Simulation summary

## (NO2)NO2Cl2F4 (Pm, monoclinic)
r2SCAN+D4 results
magnetic moment per atom: 0.00 μ_B/atom

## LiIn2SbSe2 (I-4m2, tetragonal)
r2SCAN+rVV10 results
magnetic moment per atom: 0.00 μ_B/atom

## RbCrSnSe4 (Pm, monoclinic)
r2SCAN+rVV10 results
magnetic moment per atom: 0.00 μ_B/atom

## DyCd2In (P4/mmm, tetragonal)
r²SCAN results
remark: 4f moments left out
magnetic moment per atom: 0.00 μ_B/atom

## tin monoselenide (Ama2, orthorhombic)
r2SCAN+rVV10 results
magnetic moment per atom: 0.00 μ_B/atom

## PbY2Br4Cl4 (C2/m, monoclinic)
rev-vdW-DF2 results
magnetic moment per atom: 0.00 μ_B/atom

## Zr2Cu (I4/mcm)
r2SCAN+rVV10 results
magnetic moment per atom: 0.00 μ_B/atom

## Be2(NO2)F5 (C2)
optB86b-vdW results
magnetic moment per atom: 0.00 μ_B/atom

## LiPtAuIn4 (P4/mmm)
r²SCAN results
magnetic moment per atom: 0.00 μ_B/atom

## MgNb2MoH4 (P4/mmm, tetragonal)
r²SCAN results
magnetic moment per atom: 0.00 μ_B/atom

## CsClO2 (Cmcm, orthorhombic)
r2SCAN+rVV10 results
magnetic moment per atom: 0.00 μ_B/atom

## NaInSe2 (R-3m, rhombohedral)
r²SCAN results
magnetic moment per atom: 0.00 μ_B/atom

## Tl5Se2Cl (P4/ncc, tetragonal)
r2SCAN+rVV10 results
magnetic moment per atom: 0.00 μ_B/atom

## Cs2K4HgS3 (R3m, rhombohedral)
r2SCAN+rVV10 results
magnetic moment per atom: 0.00 μ_B/atom

## Ba5Al5Pb (P-6m2, hexagonal)
r²SCAN results
magnetic moment per atom: 0.00 μ_B/atom

## Be4WO7 (F-43m, cubic)
HSE06 results
magnetic moment per atom: 0.00 μ_B/atom

## BaAl2ThO6 (P4/mmm, tetragonal)
r²SCAN results
magnetic moment per atom: 0.00 μ_B/atom

## KNaZrTe3 (P21/m, monoclinic)
r2SCAN+rVV10 results
magnetic moment per atom: 0.00 μ_B/atom

## RbSeCN (Cm, monoclinic)
r2SCAN+rVV10 results
magnetic moment per atom: 0.00 μ_B/atom

## Pb2GeSe3 (P-3m1)
r2SCAN+rVV10 results
magnetic moment per atom: 0.00 μ_B/atom

## NaAuSi (Imm2)
r²SCAN results
magnetic moment per atom: 0.00 μ_B/atom

## NaIn2Pb (P4/mmm, tetragonal)
PBE results
magnetic moment per atom: 0.00 μ_B/atom

## SmThN2 (R-3m)
r²SCAN results
remark: 4f moments left out
magnetic moment per atom: 0.00 μ_B/atom

## NaZnPS4 (I-4, tetragonal)
r2SCAN+rVV10 results
magnetic moment per atom: 0.00 μ_B/atom

## LiCaAlN2 (P21/c, monoclinic)
r2SCAN+rVV10 results
magnetic moment per atom: 0.00 μ_B/atom

## Sc7Zr10Ru3 (P1, triclinic)
r²SCAN results
magnetic moment per atom: 0.00 μ_B/atom

## RuOsSi2 (Fm-3m, cubic)
PBEsol results
magnetic moment per atom: 0.00 μ_B/atom

## ZrSCl6 (P-1, triclinic)
r2SCAN+rVV10 results
magnetic moment per atom: 0.00 μ_B/atom

## Rh2FeIn (P4/mmm, tetragonal)
r²SCAN results
magnetic moment per atom: 0.00 μ_B/atom

## Li4EuP2 (R-3m, rhombohedral)
r²SCAN results
magnetic moment per atom: 1.00 μ_B/atom

## Y2RhB6 (Pmma)
r²SCAN results
magnetic moment per atom: 0.00 μ_B/atom

## CaHSeI (Pmn21, orthorhombic)
r2SCAN+rVV10 results
magnetic moment per atom: 0.00 μ_B/atom